WC predicts that TaMoCo$_{4}$Al$_{2}$ [P4/mmm, No. 123] has a net magnetization of 0.53 μ_B/atom. HSE06 gives NiBi2O6 [P42/mnm] (spins ferromagnetic) a net magnetization of 0.22 μ_B/atom. PBEsol gives CeZnIn [P6$_{3}$/mmc, No. 194] (+0.75% biaxial strain in the (11-20) plane) (remark: doubtful) a net magnetization of 0.27 μ_B/atom. HISS predicts that YInRu$_{2}$O$_{7}$ [Imma, No. 74] (remark: not the ground state) has a net magnetization of 0.36 μ_B/atom. r2SCAN+rVV10 gives Mn$_{3}$Al [P6$_{3}$/mmc, No. 194] (on the lattice of Mn3Ga) a net magnetization of 2.56 μ_B/atom. PBEsol+SOC predicts that Ba$_{2}$OsCoO$_{6}$ [Fm$\bar{3}$m, No. 225] (remark: not the ground state) has a net magnetization of 0.38 μ_B/atom. r2SCAN+SOC gives FeNb$_{2}$Ga$_{2}$ [P4/mbm, No. 127] a net magnetization of 0.46 μ_B/atom. BEEF-vdW predicts that IrCo$_{4}$Pt$_{2}$ [R3m, No. 160] has a net magnetization of 1.07 μ_B/atom. r2SCAN predicts that Sc2Fe17 [R-3m] (on the lattice of Y2Fe17) has a net magnetization of 2.19 μ_B/atom. AM05+U gives Ca$_{3}$FeRuO$_{8}$ [R3m, No. 160] a net magnetization of 0.47 μ_B/atom. optB86b-vdW gives USn [P4/mmm, No. 123] a net magnetization of 1.26 μ_B/atom. r2SCAN predicts that Ba2NbMoO6 [Fm-3m] (at 5 GPa) (remark: not the ground state) has a net magnetization of 0.28 μ_B/atom. HSE03 predicts that W3VS6Se2 [P3m1] (at 1 GPa) has a net magnetization of 0.08 μ_B/atom. MS2 predicts that Ba2MnTeO6 [Fm-3m] has a net magnetization of 0.50 μ_B/atom. PBEsol+SOC predicts that Mn$_{3}$Ge [Pm$\bar{3}$m, No. 221] has a net magnetization of 1.25 μ_B/atom. Experimentally, Mn3Ge (D0_22, I4/mmm) has a saturation moment per atom of 0.23 μB (298 K, composition Mn3.4Ge). PBEsol gives Nb3Co [P4/mmm] a net magnetization of 0.23 μ_B/atom. GAM predicts that SrNiMnGe$_{2}$ [I$\bar{4}$m2, No. 119] (-1.5% biaxial strain in the (110) plane) has a net magnetization of 0.70 μ_B/atom. AM05 gives UCuSn [P63/mmc] (+1% biaxial strain in the (0001) plane) a net magnetization of 0.82 μ_B/atom. PBEsol predicts that Fe$_{3}$Pt [Pm$\bar{3}$n, No. 223] (spins up-up-down) has a net magnetization of 0.82 μ_B/atom. Experiment gives Fe3Pt (Cu3Au (L1_2) type, ordered, Pm-3m) a saturation moment per atom of 2.2 μB (extrapolated to 0 K, magnetization). r2SCAN predicts that Na$_{2}$HgMnCl$_{6}$ [R3, No. 146] (spins alternating (10-11) planes) has a net magnetization of 0.00 μ_B/atom. PBEsol predicts that MnZrO$_{3}$ [R3c, No. 161] has a net magnetization of 0.00 μ_B/atom. mTASK predicts that MgNiGaO4 [Imma] (+1% biaxial strain in the (100) plane) has a net magnetization of 0.14 μ_B/atom. HSE06 predicts that CoPd$_{5}$ [Amm2, No. 38] has a net magnetization of 0.64 μ_B/atom. r2SCAN predicts that Pb$_{3}$FeNb$_{2}$O$_{9}$ [P$\bar{3}$m1, No. 164] (on the lattice of Ba3FeNb2O9) has a net magnetization of 0.27 μ_B/atom.